Simulation summary

| Crystal | Space group | Theory | Remark | Result |
|---|---|---|---|---|
| Ta₂HfW₃ | #65 | HISS+SOC | - | N(E) within ~0.2 eV of E_F 0.703 states/eV per atom |
| TiIr₂In | #123 | HSE06 | doubtful: it includes the strain energy of another functional's geometry | ΔH_f -0.63 eV per atom |
| TiSiC₂ | #115 | LDA | doubtful: the gap is so narrow that the bands may be inverted | electron effective mass 0.50 m_0 |
| In3GaNAs3 | Cm | HSE06 | - | volume per atom 23.4 Å^3/atom |
| Mg₃ZnO₄ | #156 | rMS-RPBEl | - | volume per atom 12.3 Å^3/atom |
| MoSnO₂ | #12 | rVV10 | - | ΔH_f -1.32 eV per atom |
| ZrW₂MoSi₈ | #47 | PET-OMat-S (machine-learned potential) | without LO-TO splitting | highest phonon wavenumber at q = 0 (without LO–TO splitting) 412 1/cm |
| Ga₅PN₂Sb₂ | #160 | rVV10 | - | N(E) within ~0.2 eV of E_F 0.253 states/eV per atom |